## (11-20) LaSnSbO6 surface in P312, slab thickness = 10.7 Å
MACE-MPA-0 (machine-learned potential) results
E_surf: 1.17 J/m^2

## Mg3Zn5S7Se in P3m1, neutral Mg-on-Zn antisite (site 1 of 5), 48-atom cell
B3LYP results
calculated maximum gap around the Fermi energy: 3.335 eV
calculated HOMO-LUMO energy gap ΔEHL: 3.335 eV